DFT results

[LAK on r2SCAN geometries] amorphous InGaZnO4 (cooled at 270 K/ps), O atom (bonded to 2 In and 1 Zn; to 2 In and 2 Zn without the defect; 2.93 Å from the defect) at an O vacancy holding one H (charge -1; as H on metal; the missing O was bonded to 2 In and 1 Zn; nearest metals In at 1.9 Å, In at 2.0 Å, In at 2.6 Å, Ga at 3.2 Å and Ga at 3.3 Å) (remark: such values missed their lab check; a learned potential made the glass; metals trap two of the electrons, and in HSE06 such forms are almost never as stable as charge +1; includes a lasting rearrangement of the glass): oxygen-17 quadrupolar coupling C_Q = 4.23 MHz
[HSE06 on r2SCAN geometries] amorphous multicomponent oxide with In, Ga and Zn cations in a mole ratio of 1:1:2, Ga atom (bonded to 4 O; 2.59 Å from the defect) at interstitial H (charge -1; as a hydroxyl; nearest metals Zn at 2.6 Å, Zn at 2.6 Å, Ga at 2.6 Å, Ga at 2.6 Å and In at 2.9 Å) (remark: such values missed their lab check; a learned potential made the glass; metals trap two of the electrons, and in HSE06 such forms are almost never as stable as charge +1; includes a lasting rearrangement of the glass): nuclear quadrupole coupling constant C_Q of ⁷¹Ga = 19.0 MHz
[HSE06 on r2SCAN geometries] amorphous In-Ga-Zn oxide (In:Ga:Zn = 4:1:1), Ga atom (bonded to 4 O; 3.94 Å from the defect) at an O vacancy holding one H (charge +1; as H on metal; the missing O was bonded to 1 In and 2 Ga; nearest metals Ga at 1.8 Å, In at 2.3 Å, Ga at 2.7 Å, In at 3.6 Å and In at 3.6 Å) (remark: such values missed their lab check; a learned potential made the glass): nuclear quadrupole coupling constant C_Q of ⁷¹Ga = 23.0 MHz
[LAK on r2SCAN geometries] amorphous Ga-Zn oxide (Ga:Zn = 1:2), metal with the most spin at interstitial H (charge 0; with a neutral H atom or a hole on O) (remark: not checked against measurements; a learned potential made the glass; the isotropic part lacks core polarization; such forms are almost never the stable ones; some sites aren't minima in HSE06; some sites ionize in HSE06): isotropic ⁶⁷Zn hyperfine coupling (mean over 8 sites where that is Zn) = -34.0 MHz, isotropic ⁶⁷Zn hyperfine coupling (lowest of 8 sites where that is Zn) = -54.0 MHz, isotropic ⁶⁷Zn hyperfine coupling (highest of 8 sites where that is Zn) = 27.0 MHz, scatter (1σ) of the isotropic ⁶⁷Zn hyperfine coupling (over 8 sites where that is Zn) = 26 MHz
[r2SCAN+rVV10] α-cristobalite SiO2(101) with single silanols (one OH per surface Si) at 4.9 per nm², reaction O-Hf(C5H5)(NMe2)(OH)* + H2O → O-Hf(C5H5)(OH)2* + HNMe2 (co-reactant's ligand exchange; following O-H* + HfCp(NMe2)3 → O-Hf(C5H5)(NMe2)2* + HNMe2 and then O-Hf(C5H5)(NMe2)2* + H2O → O-Hf(C5H5)(NMe2)(OH)* + HNMe2; the grafted Hf is bonded to one O of the surface), 1.63 nm² cell (remark: not checked against measurements): adsorption energy prior to reaction, negative for binding = -0.77 eV, reaction energy with both reactants and products at infinite separation = -0.58 eV, E_rxn with the gaseous product still adsorbed, relative to the separated reactants = -1.42 eV, desorption energy of the gas-phase product = 0.84 eV
[PBE0-D3(BJ)/SMD//B3LYP-D4] aqueous oxidation of the Si-Si bond of SiH3-SiH3 (a cluster model of silicon) by H2O2 with NH3, 3 further explicit waters, etchant at 1 mol/L, its parts already together, an alternative to the lowest path found, multistep oxidation (remark: this method missed its lab check): free energy of activation ΔG_act (25 °C, max. rise from reactants or any prior minimum) = 79.6 kJ mol⁻¹
[RPBE] diffusion of the Si self-interstitial along the (114)[1-10] symmetric tilt grain boundary in C11b MoSi2 (remark: not checked against measurements): migration barrier along [1-10] = 0.29 eV, migration barrier along [22-1] = 1.39 eV, minimum migration barrier over directions, relative to the bulk value = -0.09 eV, migration barrier in the easiest direction minus the bulk's, plus the segregation energy = -3.67 eV
[PBEsol ΔSCF on HSE06 geometries] nitrided SiO2/Si(001), O atom (bonded to 2 Si at 1.64 Å with an angle of 133°; 2.9 Å from the defect's centre; 0.2 Å into the amorphous SiO2 from the interface) at a regular Si-Si bond with added F (charge +1; 1.2 Å into the Si from the interface) in a stack (remark: atoms' shifts narrowly missed their lab check; one small model of the interface): core-level shift (CLS) of O 1s from its mean binding energy inside the pristine (defect-free) amorphous SiO2 = -0.07 eV, initial-state term of the O 1s XPS chemical shift, measured from the mean peak position within the amorphous SiO2 layer of the model without the defect = 0.80 eV, core-hole screening part of the oxygen 1s XPS peak shift from the mean position inside the defect-free amorphous SiO2 layer = -0.87 eV
[DFT (PBEsol)] chlorine at the coincidence-lattice interface of iridium (111) with the aluminum-terminated (0001) face of α-phase Al2O3, one solute atom per 0.77 nm², matched at 3:1 surface cells, rotated by 30°, Al2O3 strained by -1.1% and -1.1% (remark: the same calculation in r2SCAN missed its lab check; an idealized interface, with no sites tried inside the Al2O3; the cell's two interfaces act on each other across the thin layer): Rice-Wang ΔW_sep per solute, solute retained on the cleaved Ir surface (< 0 embrittling) = -3.93 eV
[HSE06 hybrid DFT] amorphous indium gallium zinc oxide (In:Ga:Zn = 5:1:3 in atomic ratio) with interstitial oxygen, at a site where it rests at charge 0 as a peroxide ion, with O bonded to Zn at 2.02 Å, Zn at 2.10 Å, In at 2.23 Å, and O bonded to Zn at 2.00 Å, In at 2.31 Å, Fermi level at the conduction band minimum, against ½O2 (remark: a learned potential made the glass; not checked against measurements, and a related check on crystals missed; one site in one model): formation energy at charge 0 = 0.69 eV, formation energy at charge -2 = -1.01 eV
[r2SCAN with HSE06 band edges] cubic diamond (C), palladium at an interstitial site (Pd_i), in the growth that favours it most, with chemical potentials relative to the elements of 0 eV for Pd (remark: a lower state may be missing; not converged with the cell's size; not checked against measurements): defect formation energy of the +1 charge state for EF at the valence band edge = 20.25 eV, defect formation energy of the 0 charge state for EF at the valence band edge = 21.85 eV, defect formation energy of the -1 charge state for EF at the valence band edge = 25.15 eV, defect formation energy of the -2 charge state for EF at the valence band edge = 30.07 eV, formation energy (EF = Eg/2) = 21.85 eV
[optB88-vdW//rev-vdW-DF2] reaction Co(EtCp)* + H* → Co* + EtCpH* on Al/Co-terminated CoAl(110), EtCpH: 1-ethylcyclopentadiene (remark: the same calculation in rev-vdW-DF2 missed its lab check; the saddle is only one stage's, and another may be higher; DFT didn't follow the whole path): ΔE‡ from the separately adsorbed reactants = 2.06 eV